Computed values

Al2SnAs2Te (No. 160), no spin; r2SCAN; density ρ: 4.75 g/cm^3; atomisation energy per atom: 3.44 eV per atom; DOS at EF: 0.022 per eV per atom
Mg2FeTcO6 (R3); r²SCAN+U; maximum local moment m_max: 3.87 μ_B; μ0M: 0.34 T; absolute DOS spin polarization at EF: 100 %; min(E_non-FM) − EFM: -140.1 meV per magnetic atom